First-principles data

- Ni5RhZn4 (No. 123): DFT-r2SCAN small-sphere absorption in water over the 400–700 nm range 21 μm²/μm³, small-sphere absorption in water over the 700–1350 nm range 4.2 μm²/μm³
- Ba2Y3Se6 (No. 12): r²SCAN+rVV10 small-sphere absorption in water over the 400–700 nm range 1.2 μm²/μm³, small-sphere absorption in water over the 700–1350 nm range 5.5 μm²/μm³
- Mg8PdCu2 (No. 71): DFT-r2SCAN small-sphere absorption in water over the 400–700 nm range 13 μm²/μm³, small-sphere absorption in water over the 700–1350 nm range 4.0 μm²/μm³
- ScGa5 (No. 65): DFT-r2SCAN small-sphere absorption in water over the 400–700 nm range 7.0 μm²/μm³, small-sphere absorption in water over the 700–1350 nm range 2.1 μm²/μm³
- LaIrP2 (R-3m): DFT-r2SCAN small-sphere absorption in water over the 400–700 nm range 10 μm²/μm³, small-sphere absorption in water over the 700–1350 nm range 2.9 μm²/μm³
- ZnGa4Al4 (I4/mmm): DFT-r2SCAN small-sphere absorption in water over the 400–700 nm range 2.1 μm²/μm³, small-sphere absorption in water over the 700–1350 nm range 0.66 μm²/μm³
- Ba3Ag4Au2 (No. 12): DFT-r2SCAN small-sphere absorption in water over the 400–700 nm range 32 μm²/μm³, small-sphere absorption in water over the 700–1350 nm range 8.5 μm²/μm³
- CaInSe2 (No. 123): r²SCAN+rVV10 small-sphere absorption in water over the 400–700 nm range 5.4 μm²/μm³, small-sphere absorption in water over the 700–1350 nm range 25 μm²/μm³
- HfIrAu (No. 107): DFT-r2SCAN small-sphere absorption in water over the 400–700 nm range 8.2 μm²/μm³, small-sphere absorption in water over the 700–1350 nm range 7.0 μm²/μm³
- La4RuSeS2 (No. 10): r²SCAN+rVV10 small-sphere absorption in water over the 400–700 nm range 14 μm²/μm³, small-sphere absorption in water over the 700–1350 nm range 8.9 μm²/μm³
- Au7Zn (No. 225): DFT-r2SCAN small-sphere absorption in water over the 400–700 nm range 29 μm²/μm³, small-sphere absorption in water over the 700–1350 nm range 1.5 μm²/μm³
- La8In2Bi (C2/m): DFT-r2SCAN small-sphere absorption in water over the 400–700 nm range 19 μm²/μm³, small-sphere absorption in water over the 700–1350 nm range 4.1 μm²/μm³
- La4Pd12In (No. 229): DFT-r2SCAN small-sphere absorption in water over the 400–700 nm range 12 μm²/μm³, small-sphere absorption in water over the 700–1350 nm range 6.2 μm²/μm³
- Y2InN (No. 166): DFT-r2SCAN small-sphere absorption in water over the 400–700 nm range 22 μm²/μm³, small-sphere absorption in water over the 700–1350 nm range 7.3 μm²/μm³
- ordered Hf0.5Ti0.5Ru (No. 123): DFT-r2SCAN small-sphere absorption in water over the 400–700 nm range 7.6 μm²/μm³, small-sphere absorption in water over the 700–1350 nm range 3.6 μm²/μm³
- CaPd3P2 (No. 12): DFT-r2SCAN small-sphere absorption in water over the 400–700 nm range 26 μm²/μm³, small-sphere absorption in water over the 700–1350 nm range 5.9 μm²/μm³
- rock salt ErP: DFT-r2SCAN small-sphere absorption in water over the 400–700 nm range 12 μm²/μm³, small-sphere absorption in water over the 700–1350 nm range 4.3 μm²/μm³
- Sc2RhCuAl4 (No. 38): DFT-r2SCAN small-sphere absorption in water over the 400–700 nm range 17 μm²/μm³, small-sphere absorption in water over the 700–1350 nm range 5.0 μm²/μm³
- Zr5ZnBi3 (No. 193): DFT-r2SCAN small-sphere absorption in water over the 400–700 nm range 15 μm²/μm³, small-sphere absorption in water over the 700–1350 nm range 4.8 μm²/μm³
- Sc3Pd4Zn (No. 166): DFT-r2SCAN small-sphere absorption in water over the 400–700 nm range 29 μm²/μm³, small-sphere absorption in water over the 700–1350 nm range 5.6 μm²/μm³
- Nd3Tl5 (No. 63): DFT-r2SCAN small-sphere absorption in water over the 400–700 nm range 14 μm²/μm³, small-sphere absorption in water over the 700–1350 nm range 4.7 μm²/μm³
- Ni4Rh4Pt (No. 139): DFT-r2SCAN small-sphere absorption in water over the 400–700 nm range 9.8 μm²/μm³, small-sphere absorption in water over the 700–1350 nm range 2.6 μm²/μm³
- Mg2ZnAl3 (No. 166): DFT-r2SCAN small-sphere absorption in water over the 400–700 nm range 5.5 μm²/μm³, small-sphere absorption in water over the 700–1350 nm range 1.7 μm²/μm³
- MoMn2GaN (No. 123): DFT-r2SCAN small-sphere absorption in water over the 400–700 nm range 13 μm²/μm³, small-sphere absorption in water over the 700–1350 nm range 4.5 μm²/μm³
- Sr4TlSb3O (No. 140): r²SCAN+rVV10 small-sphere absorption in water over the 400–700 nm range 13 μm²/μm³, small-sphere absorption in water over the 700–1350 nm range 3.4 μm²/μm³
- Sc4Ir3Pd (P4/mmm): DFT-r2SCAN small-sphere absorption in water over the 400–700 nm range 23 μm²/μm³, small-sphere absorption in water over the 700–1350 nm range 4.8 μm²/μm³
- Sc5PS5 (No. 12): DFT-r2SCAN small-sphere absorption in water over the 400–700 nm range 6.4 μm²/μm³, small-sphere absorption in water over the 700–1350 nm range 22 μm²/μm³
- YbGa (No. 221): DFT-r2SCAN small-sphere absorption in water over the 400–700 nm range 13 μm²/μm³, small-sphere absorption in water over the 700–1350 nm range 6.3 μm²/μm³
- Ni5Zn2Si (No. 139): DFT-r2SCAN small-sphere absorption in water over the 400–700 nm range 21 μm²/μm³, small-sphere absorption in water over the 700–1350 nm range 4.1 μm²/μm³
- V5Cr3 (No. 123): DFT-r2SCAN small-sphere absorption in water over the 400–700 nm range 8.6 μm²/μm³, small-sphere absorption in water over the 700–1350 nm range 4.9 μm²/μm³
- La4CoPdI2 (No. 10): r²SCAN+rVV10 small-sphere absorption in water over the 400–700 nm range 17 μm²/μm³, small-sphere absorption in water over the 700–1350 nm range 9.2 μm²/μm³
- Zr2NiAl (No. 2): DFT-r2SCAN small-sphere absorption in water over the 400–700 nm range 16 μm²/μm³, small-sphere absorption in water over the 700–1350 nm range 4.7 μm²/μm³